crystal, symmetry, case, method, result
rhombohedral PtNi3Si4, R3, -, r2SCAN meta-GGA, atomic volume 12 A^3/atom
trigonal Ga3N2As, P3m1, +0.5% biaxial strain in the (0001) plane, DFT (PBEsol), DOS near E_F (about ±0.2 eV) 0.130 states/eV per atom; strain energy 0.295 meV/atom; mean biaxial stress (tension positive) 1.136 GPa
orthorhombic MgSiN2, -, +2.4% shear strain between [001] and [010], WC, harmonic mean of the directional hole effective masses 1.374 m0
KNbO3, Amm2, +4.5% shear strain between [001] and [010], revPBE, calculated bandgap energy 1.9 eV